Calculated properties

ordered MgSn0.5Ge0.5O3 [#12] by SevenNet-l3i5 (machine-learned potential) → heat of formation -1.95 eV atom⁻¹